We ran LDA on 1T-platinum disulfide (remark: doubtful: it relaxed to a cell whose proportions differ from the given one's by over 8%) and found that its formation energy is -0.6 eV per atom. In the lab, it shows a formation enthalpy of -108.8 kJ/mol.

We ran PET-OMat-S (machine-learned potential) on Sr4Sn3 [I-43d] and found that its formation energy is -0.5 eV per atom.